Computed values

1. YLuSi<sub>2</sub>O<sub>7</sub> in C2: HSEsol calculated E<sub>g</sub> 6.46 eV
2. matlockite-type PbFBr, (100)-oriented surface, film 6.2 angstroms in thickness: rev-vdW-DF2 calculated E<sub>g</sub> 2.56 eV